Computed values

Compound, Space group, System, Functional, Remark, Highest optical phonon frequency at Γ [1/cm]
Ag₂RbFrTe₂, No. 164, "[11-20], [1-100] shear strain component = +3.38%", HISS, without LO-TO splitting, 134